Computed values

formula, system, functional, remark, result
bare Si(100) slab with p(2×2) dimer buckling, "intact adsorbed aniline, 0.85 nm⁻² coverage", r²SCAN on r²SCAN+rVV10 geometries, -, change in vacuum level on adsorption (after minus before) -1.15 eV
the reaction MoO2* → MoO* + O* on Si-terminated Mo3Si(110), -, optB88-vdW//rev-vdW-DF2, the same calculation in rev-vdW-DF2 missed its lab check, reaction barrier measured from the adsorbed reactant 1.21 eV
amorphous In-Ga-Zn oxide (In:Ga:Zn = 1:3:2), "O atom (bonded to 2 In and 1 Ga; 3.11 Å from the defect) at interstitial H (charge +1; as a hydroxyl; nearest metals Ga at 2.3 Å, Zn at 2.7 Å, In at 2.7 Å, Ga at 2.9 Å and In at 2.9 Å)", r2SCAN, "not checked against measurements; a learned potential made the glass; without the cell's charged background, about 0.2 eV higher per unit of positive charge; with the core hole its sign may differ", O 1s BE shift (initial state only) vs. mean O BE of the defect-free film -0.19 eV; initial-state O 1s core-level shift (CLS) from the same atom's binding energy in the pristine structure -0.05 eV
H2P2O7²⁻ binding to [Al(H2O)6]³⁺ in water to give [Al(H2P2O7)(H2O)5]⁺ with release of H2O, "ligand, in any protonation state: pyrophosphate", r²SCAN-D4/SMD//B3LYP-D4 with no outer waters, the same calculation in ωB97M-V/SMD missed its lab check; the method's mean absolute error on like measurements is 8.8 log units, decadic logarithm of the complexation constant at 25 °C 18.8
potassium adatom on free-standing monolayer hexagonal BN, -, r²SCAN+rVV10, not checked against measurements, "E_f(q = 0), μ_K = μ(bcc K) 0.73 eV"
H interstitial in amorphous In-Zn-O (In:Zn = 5:1), "structure 4, 174 atoms per cell, EF = EC, μ = ½E(H2)", HISS, "a learned potential made the glass; the activation energy is too high, to judge by measurements", "formation plus migration energy for long-range diffusion, from the lowest-energy site, charge state +1 0.29 eV"
neutral Na atom interacting with a neutral Lu atom in vacuum, "lowest state found, φ defined by V(r) = (Z_1Z_2e²/4πε_0r)φ(r)", scalar-relativistic r²SCAN, not checked against measurements, screening function φ(1.2 Å) 0.00439; screening function φ(1.3 Å) 0.00327; screening function φ(1.4 Å) 0.00244; screening function φ(1.5 Å) 0.00182; screening function φ(1.6 Å) 0.00136; screening function φ(1.8 Å) 0.000781
about 10 Å of melt-quenched TiN sandwiched between fcc Rh(111) contacts, "the lowest in energy of 3 small samples, listed from the bottom up, close-packed rows parallel, the two leads twinned", r²SCAN + Landauer transport, this method missed its lab check on sharp joins of pure metals; a learned potential made the glass; the film is partly ordered; it has moments that may be an artifact, RA product 5.29 fΩ m²; mean reflection coefficient for electrons 92.2 %; conductance per area from the Landauer formula 0.1740 ×10¹⁵ S/m²
gaseous Mo(allyl)(CO)⁺, "quintet, cation of: (allyl)(carbonyl)molybdenum", ωB97X-D3(BJ), a ground state's spin is unsure, Mo Hirshfeld charge 0.70 e; allyl ligand charge (Hirshfeld) 0.14 e; Hirshfeld charge on the CO ligand 0.16 e; Hirshfeld atomic spin population of molybdenum 3.57; Hirshfeld spin population on the allyl ligand 0.19; Hirshfeld ρs(CO ligand) 0.24
gas-phase ion-pair formation e⁻ + TeH(iPr) → Te(iPr)⁺ + H⁻ + e⁻, -, ωB97M-V//ωB97X-D3(BJ), not checked against measurements, thermochemical threshold Eth(0 K) 10.03 eV
a-In–Ga–Zn–O with cation ratio In:Ga:Zn = 4:1:1, "O atom (bonded to 3 In and 1 Zn; 2.44 Å from the defect) at an O vacancy (charge +2; the missing O was bonded to 3 In and 1 Zn; nearest metals In at 2.4 Å, In at 2.6 Å, Zn at 2.6 Å, In at 2.7 Å and In at 3.3 Å)", HSE06 on r²SCAN geometries, such values missed their lab check; a learned potential made the glass, ¹⁷O C_Q 2.39 MHz
adsorbed NH2 on Mo(110) with preadsorbed CH2CHCH2 at 1.8 per nm², supercell area of 1.12 nm², rev-vdW-DF2, this method missed its lab check on clean surfaces, formation energy w.r.t. NH3(g) + H2(g) -1.21 eV; ΔΔE_ads vs. clean surface (positive = weaker binding) 0.03 eV
bare W(110) slab, "dichlorobis(cyclopentadienyl)hafnium adsorbed on a full inhibitor layer of acetic acid (bound by AcOH → C2H3O2* + ½ H2; 7.4 per nm²), 1.48 nm² surface unit cell, gas-phase pressure of 10 Pa", transition-state theory on rev-vdW-DF2//r²SCAN+rVV10, not checked against measurements; with estimated vibrations, "log10 of the equilibrium fractional coverage by the intact molecule at 250 °C, ignoring reactions -10.2"
c-C(CHCH)CHCHCHCHCH/Ru(10-11), -, r²SCAN+rVV10//rev-vdW-DF2, the same calculation in rev-vdW-DF2 missed its lab check, formation energy w.r.t. CH4(g) + H2(g) 6.08 eV
isolated slab with 10 metal-atom layers built from bulk P21/c Hf0.5Zr0.5O2 in the (111) orientation, "layered order with Hf and Zr each on every other plane, no surface passivation", r²SCAN+rVV10, not checked against measurements, average bond length d_avg in cation layer 7 counted from the side where the vacuum level is higher 2.134 Å; average bond length d_avg in cation layer 8 counted from the side where the vacuum level is higher 2.133 Å; average bond length d_avg in cation layer 9 counted from the side where the vacuum level is higher 2.130 Å; average bond length d_avg in cation layer 10 counted from the side where the vacuum level is higher 2.109 Å
Si0.5Ge0.5(100)-(2×1):Cl surface with one Cl bonded to each dimer atom, "recoil ejection of Cl from the surface, kick 50° from the outward normal at a random open azimuth to the Cl atom, which has 1 Cl-Ge bond to the surface and is outermost, 1.22 nm² cell at 0 K", HSE06 on r²SCAN geometries, not checked against measurements, energy to remove a neutral Cl atom to infinity without relaxation 3.54 eV
"monoclinic (P21/c) HfO2 with Zr on 50% of the cation sites, with the dopants filling adjacent cation planes in turn, normal to the polar phase's a axis", "stress-free, Hf16Zr16O64 cell", r²SCAN+rVV10, -, average transverse effective charge Z*T of Zr 5.27 e; average transverse effective charge Z*T of Hf 5.18 e; average transverse effective charge Z*T of O -2.61 e
gas-phase reaction MoCl5(PMe3) → MoCl5 + PMe3, -, a collision-limit estimate on PBE0-D3(BJ), not checked against measurements, log10 of the upper-bound first-order rate constant (s⁻¹) in the high-pressure limit at 200 °C 2.2; log10 of the upper-bound first-order rate constant (s⁻¹) in the high-pressure limit at 300 °C 5.0; log10 of the upper-bound first-order rate constant (s⁻¹) in the high-pressure limit at 400 °C 7.0
neutral Zn atom interacting with a neutral La atom in vacuum, lowest electronic state identified, scalar-relativistic r²SCAN, -, HOMO energy at 0.3 Å -2.75 eV; HOMO energy at 0.35 Å -2.88 eV; HOMO energy at 0.4 Å -2.20 eV; HOMO energy at 0.45 Å -3.19 eV; HOMO energy at 0.5 Å -3.77 eV; HOMO energy at 0.6 Å -3.08 eV
Mn substituting for Al at the Σ5 (310)[001] symmetric tilt grain boundary in L12 Al3Sc, number of solute atoms per unit GB area = 0.95 nm⁻², LDA + Landauer transport, the same calculation in r2SCAN missed its lab check on pure metals' clean boundaries; what a magnetic solute adds depends strongly on the functional; may not be converged, specific resistance for spin-up electrons 3.64 fΩ m²; spin-down RA product 3.76 fΩ m²
solid Ti(C5Me5)(C7H15N2)(Me)2 (C7H15N2 has SMILES CCN=C[N-]C(C)(C)C), "disordered molecular solid treated as ordered, P21/c symmetry, primitive cell of 4 formula units, packing assumed from the corresponding zirconium compound", rev-vdW-DF2, -, ρ 1.192 g/cm3; length of the crystallographic unique axis 11.595 Å
Si-Ge bond oxidation in an aqueous medium with H2SO5 as the oxidizing agent (SiGe represented by a Si(GeH3)(OH)2-GeH3 cluster), one-step oxidation by 1 molar preassociated etchant with 3 added explicit waters, ωB97M-V/C-PCM//B3LYP-D4, this method missed its lab check; the change with temperature is unreliable; a structure keeps a stray imaginary mode; ωB97M-V's barriers for Ge and SiGe are far above those from measured etch rates, common logarithm of the transition-state theory (TST) rate per bond per second with 1 molar pre-associated etchant at 80 °C -4.5; common logarithm of the transition-state theory (TST) rate per bond per second with 1 molar pre-associated etchant at 130 °C -3.6
SrRuO3/t-BaTiO3 (P4mm)/SrRuO3 (001) junction with SrO-terminated electrodes at zero bias (short circuit), "monodomain ferroelectric of 17 cation planes with TiO2 terminations, biaxially strained by -1%, cubic-perovskite-type SrRuO3 epitaxially strained to it, atomically sharp interfaces", r²SCAN+rVV10, not checked against measurements, "lower principal value of the electrode's lattice-mismatch strain when fitted to the film (positive if stretched) 0.2 %; electrode ε1 (higher principal value, matched to film, tensile +) 0.2 %"
[PtCl2(OH)4]²⁻ in aqueous solution, "octahedral, S = 0", B3LYP-D4/C-PCM with no outer waters, -, max. harmonic vib. freq. 3785 cm-1
gaseous SiH2(NEt2)2, name: bis(diethylamino)silane (BDEAS), ωB97M-V//ωB97X-D3(BJ), -, "N 2p character of the vertically ionized orbital 71 %; H 1s character of the vertically ionized orbital 12 %; C 2p character of the vertically ionized orbital 11 %; r_rms (ionized orbital, vertical ionization) 2.2 Å"
gas-phase ion-pair formation e⁻ + Ni(CNMe) → Ni⁺ + CNMe⁻ (as loosely held pieces) + e⁻, CNMe: methyl isocyanide, CCSD(T)//ωB97X-D3(BJ), not checked against measurements; some of this molecule's thresholds have a large triples correction, thermochemical threshold Eth(0 K) 9.75 eV
a-In–Ga–Zn–O with cation ratio In:Ga:Zn = 3:1:1, "O atom (bonded to 3 In and 1 Ga; 3.12 Å from the defect) at interstitial H (charge +1; as a hydroxyl; nearest metals In at 2.6 Å, In at 2.6 Å, In at 2.8 Å, In at 2.9 Å and In at 3.1 Å)", HSE06 on r²SCAN geometries, such values missed their lab check; a learned potential made the glass, ¹⁷O C_Q -3.23 MHz
the gas-phase dissociative electron attachment e⁻ + CF → C⁻ + F, -, CCSD(T)//ωB97X-D3(BJ), not checked against measurements, thermochemical threshold Eth(0 K) 4.36 eV
gaseous GeH2I⁻, "singlet, anion of: iodogermyl radical", ωB97X-D3(BJ), -, Ge Hirshfeld charge -0.25 e; charge on each hydrogen atom by Hirshfeld partitioning -0.15 e; I Hirshfeld charge -0.45 e
"hydroxylated monoclinic ZrO2(-111), with 4.5 bridging OH per nm²", "reaction O-H* + Hf(NMe2)4 → O-Hf(NMe2)3* + HNMe2 (Hf(NMe2)4 = tetrakis(dimethylamido)hafnium) at a full inhibitor layer of butanethiol (bound by BuSH + OH* → C4H9S* + H2O; 3.0 per nm²), 1.33 nm² cell, gas at 10 Pa", transition-state theory on rev-vdW-DF2//r²SCAN+rVV10, not checked against measurements; with estimated vibrations, "base-10 logarithm of the per-site net rate in s⁻¹ at 150 °C, assuming no competing reactions -16.7; base-10 logarithm of the per-site net rate in s⁻¹ at 250 °C, assuming no competing reactions -15.1; base-10 logarithm of the per-site net rate in s⁻¹ at 350 °C, assuming no competing reactions -14.0"
OCHNCH(O)CO* → OCHNCHCO* + O* on Cu(111), -, optB88-vdW//rev-vdW-DF2, the same calculation in rev-vdW-DF2 missed its lab check, reaction barrier measured from the adsorbed reactant 0.87 eV
amorphous Ta2O5 with 4.7 OH per nm², "tricarbonyl(cycloheptatriene)molybdenum adsorbed, 1.27 nm² cell", r²SCAN+rVV10, one patch of a glass that a learned potential made; the slab has a lower form, shortest distance from the molecule's O to the surface's H 1.95 Å; net charge of the adsorbed molecule by Bader charge analysis 0.03 e